Compound, Symmetry, System, Method, CBM depth below vacuum [eV]
WSSe, Pm, "2D sheet, 1 layer", rev-vdW-DF2, 3.95
Cs₂AgAuTe₂, P6̄m2, "(112̄0)-oriented surface, 4.7 Å film", HSE06, 1.61
MgHg4STe4, I-4m2, "(100) surface, 6.8 Å film", r2SCAN+D3(BJ)-ATM, 4.31
magnesium boronitride, P4/mmm, "(110)-oriented surface, 6.5 Å film", r2SCAN, 2.98
SbGaS₂Te, Cc, "(010)-oriented surface, 9.3 Å film", HISS, 4.60
α-silver vanadium trioxide, C2/c, "(001)-oriented surface, 5.3 Å film", PBEsol, 5.23
AgCd₂AlSe₄, I4̄2m, "(100)-oriented surface, 6.0 Å film", PBEsol, 4.50
In4GaP5, I-4, "(100) surface, 13.7 Å film", optB88-vdW, 3.44
Ga3Al2N2Sb3, Cm, "(010) surface, 5.7 Å film", PBEsol, 4.49
PdAsS, P2₁3, "(001)-oriented surface, 11.8 Å film", r2SCAN+SOC, 5.08
germanium(IV) oxide, Pnma, "(100)-oriented surface, 7.2 Å film", HSE12, 3.38
YScO4, Cm, "(010) surface, 3.5 Å film", vdW-DF3-opt1, 2.40